1. S on Si's site near the interface of SiO2 on Si0.75Ge0.25(001) strained to Si, distance from interface 1 into the Si₀.₇₅Ge₀.₂₅: 3.9 Å: r2SCAN meta-GGA (remark: one site in one model; shallow levels aren't counted) q(E_F = E_VBM), Si₀.₇₅Ge₀.₂₅ 1 e, stable charge state at the CBM of Si₀.₇₅Ge₀.₂₅ 0.00 e
2. Si vacancy near the interface of HfO₂/SiO₂ on Si₀.₇₅Ge₀.₂₅(001) strained in-plane to Si, 4.5 Å deep in Si₀.₇₅Ge₀.₂₅, measured from interface 4 (lower (001) face of Si₀.₇₅Ge₀.₂₅ against SiO₂), 1 Ge + 3 Si neighbours: HSE06 hybrid DFT (remark: one site in one model; shallow levels aren't counted; includes a wider rearrangement of the stack) q(E_F = E_VBM), Si₀.₇₅Ge₀.₂₅ 0.00 e, stable charge state at the CBM of Si₀.₇₅Ge₀.₂₅ -2 e
3. interstitial H near the interface of pseudomorphic Si on Si0.75Ge0.25(001), depth 4.1 Å in Si₀.₇₅Ge₀.₂₅ (interface 1), 2-fold Si coordination for q = +1, 1-fold for q = -1: HSE06 hybrid DFT (remark: one site in one model; shallow levels aren't counted) q(E_F = E_VBM), Si₀.₇₅Ge₀.₂₅ 1 e, stable charge state at the CBM of Si₀.₇₅Ge₀.₂₅ -1 e